DFT results

According to DFT (r2SCAN), Na2Cu2S3 in C2/m, #12 has an interband ε2 (0.5 eV) of 14, an interband ε2 (0.75 eV) of 5.9, an interband ε2 (1 eV) of 2.7, an interband ε2 (1.25 eV) of 1.6, an interband ε2 (1.5 eV) of 1.3 and an interband ε2 (2 eV) of 3.2.
At the r²SCAN+rVV10 level, BeZrTe in Cmmm, #65 shows an interband ε2 (3 eV) of 9.6 and an interband ε2 (5 eV) of 10.
According to DFT (r2SCAN), SrCu2AlSi in Imm2, #44 has an interband ε2 (0.5 eV) of 22, an interband ε2 (0.75 eV) of 16, an interband ε2 (1 eV) of 12, an interband ε2 (1.25 eV) of 13, an interband ε2 (1.5 eV) of 21 and an interband ε2 (2 eV) of 14.
According to r²SCAN+rVV10, Ca2Ni in C2/m, #12 has an interband ε2 (0.5 eV) of 58, an interband ε2 (0.75 eV) of 37, an interband ε2 (1 eV) of 28, an interband ε2 (1.25 eV) of 22, an interband ε2 (1.5 eV) of 17 and an interband ε2 (2 eV) of 12.
At the r²SCAN+rVV10 level, Sr2InBi4 in I4/mmm, #139 shows an interband ε2 (3 eV) of 4.4 and an interband ε2 (5 eV) of 5.7.
At the DFT (r2SCAN) level, Ni6SiB2 in Immm, #71 shows an interband ε2 (3 eV) of 9.3 and an interband ε2 (5 eV) of 7.7.
According to r²SCAN+rVV10, K2AgCl3F in Immm has an interband ε2 (3 eV) of 0.84 and an interband ε2 (5 eV) of 0.02.
According to DFT (r2SCAN), Sc8P3OS3 in R-3m, #166 has an interband ε2 (0.5 eV) of 48, an interband ε2 (0.75 eV) of 40, an interband ε2 (1 eV) of 22, an interband ε2 (1.25 eV) of 15, an interband ε2 (1.5 eV) of 9.2 and an interband ε2 (2 eV) of 6.1.